{"compound": "KLa2TaO6", "space_group": "R3", "system": "Sr substituting for K, 1 in 4", "method": "HSE06", "⟨d⟩ from the doped site to its 3 NNs [angstrom]": 2.491}
{"compound": "BaGe₃Se₄", "space_group": "Pm", "system": "As substitutional on Se (AsSe) (site 4 of 4), 1 out of 16", "method": "PBEsol", "remark": "doubtful: the cells may differ in a second way, such as a distortion that only some of them made, so their differences needn't come from the stated change", "⟨d⟩ from the doped site to its 3 NNs [angstrom]": 2.635, "lattice volume change on a per-atom basis [%]": -1.408}
{"compound": "rhombohedral graphite (carbon)", "space_group": "R3̄m", "system": "Se substitutional (SeC), 1 out of 50", "method": "r2SCAN+rVV10", "remark": "doubtful: a reported test of magnetic order or of stability may not show what is said of it", "⟨d⟩ from the doped site to its 3 NNs [angstrom]": 1.838}
{"compound": "LiK₂BO₃", "space_group": "C2", "system": "Hg substitutional on B (HgB), 1 out of 4", "method": "r2SCAN", "remark": "doubtful", "⟨d⟩ from the doped site to its 3 NNs [angstrom]": 2.074}
{"compound": "Zn₂Si₃O₈", "space_group": "C2/m", "system": "H substitutional on O (HO) (site 1 of 4), 1 out of 24", "method": "r2SCAN", "remark": "doubtful: the result may have an error that comes from the set-up or the analysis", "⟨d⟩ from the doped site to its 3 NNs [angstrom]": 1.850}
{"compound": "germanium(II) sulfide", "space_group": "P2₁/m", "system": "Pb substitutional on Ge (PbGe), doped with 6.25% lead", "method": "r2SCAN+rVV10", "remark": "doubtful: a label or description may not fit the structure that was computed", "⟨d⟩ from the doped site to its 3 NNs [angstrom]": 2.801}
{"compound": "alpha-diarsenic tritelluride", "space_group": "C2/m", "system": "Co substitutional on Te (CoTe) (site 3 of 3), 1 out of 18", "method": "r2SCAN+rVV10", "⟨d⟩ from the doped site to its 3 NNs [angstrom]": 2.366, "lattice volume change on a per-atom basis [%]": -6.785}
{"compound": "β-selenious anhydride", "space_group": "Pmc2₁", "system": "Fe substitutional on Se (FeSe) (site 1 of 2), doped with 6.25% iron", "method": "r2SCAN+rVV10", "⟨d⟩ from the doped site to its 3 NNs [angstrom]": 1.863, "lattice volume change on a per-atom basis [%]": 0.244}
{"compound": "yttrium disilicide", "space_group": "P6/mmm", "system": "Li substitutional on Si (LiSi), doped with 6.25% lithium", "method": "r2SCAN", "remark": "doubtful: the k-mesh, or the interpolation on it, may be too coarse", "⟨d⟩ from the doped site to its 3 NNs [angstrom]": 2.355}
{"compound": "Ga₈Te₄SeS₃", "space_group": "Pm", "system": "Bi substitutional on Te (BiTe) (site 4 of 4), 1 out of 8", "method": "r2SCAN+D3(BJ)", "remark": "doubtful: the k-mesh, or the interpolation on it, may be too coarse", "⟨d⟩ from the doped site to its 3 NNs [angstrom]": 2.722}
{"compound": "Nb₃AgO₈", "space_group": "Cm", "system": "As substitutional on O (AsO) (site 7 of 8), 1 out of 24", "method": "PBEsol", "⟨d⟩ from the doped site to its 3 NNs [angstrom]": 2.317, "lattice volume change on a per-atom basis [%]": 3.311}
{"compound": "RbP₂H₃O₆", "space_group": "P1̄", "system": "Se substitutional on P (SeP) (site 2 of 2), 1 out of 4", "method": "r2SCAN", "⟨d⟩ from the doped site to its 3 NNs [angstrom]": 1.728, "lattice volume change on a per-atom basis [%]": 5.047}